Computed values

crystal; space group; theory; result
YCu4Zn; F-43m; r²SCAN; "principal EFG component V_zz at the Y site 0.00 ×10²¹ V/m²; principal EFG component V_zz at the Cu site -5.52 ×10²¹ V/m²; Cu quadrupolar asymmetry parameter η_Q 0.00; absolute value of the nuclear quadrupole coupling constant of copper 29.4 MHz; highest-frequency Cu NQR line 14.7 MHz; principal EFG component V_zz at the Zn site 0.00 ×10²¹ V/m²"
Fr2LiYbBr6; Fm-3m; r2SCAN+rVV10; energy offset ΔE to the next same-spin valence band 0.00 eV